DFT results

* Fe3RhPt2 (P3m1): hybrid DFT (HSE06) average DOS within approximately ±0.2 eV of the Fermi level 0.436 states/eV per atom, spin polarisation of the electronic states near the Fermi level -35.64 %, largest atomic spin magnetic moment 3.358 μ_B
* cubic Zr3TiS (Pm-3m): DFT-PBEsol calculated energy band gap 0.00 eV
* rhombohedral RuPd2Si4 (R-3m): hybrid DFT (HSE06) average volume per atom 15.3 Å3/atom
* monoclinic BeZnSe2 (Pm): DFT (r2SCAN) calculated energy band gap 3.02 eV
* La3Ni2S6 (I4/mmm): PBEsol+DMFT maximum PM-phase persistent d-shell moment 0.425 μ_B, maximum equal-time d-shell moment 1.018 μ_B, ratio of the quasiparticle effective mass to the band mass 1.872
* tetragonal Mo5Ge3 (I4/mcm), under uniaxial strain of -0.75% in the [001] direction: hybrid DFT (HSE06) calculated energy band gap 0.00 eV; vs observed: unstrained Mo5Ge3 (I4/mcm): band gap 0 eV (metallic, no gap)
* cubic MoCr4Al (F-43m): RPA@PBEsol (remark: doubtful: it includes the strain energy of another functional's geometry) formation energy -0.01 eV atom⁻¹
* trigonal InAlWO6 (P-31c), biaxially strained by +2.4% in the (11-20) plane: DFT (r2SCAN) (11-20) out-of-plane strain -1.728 %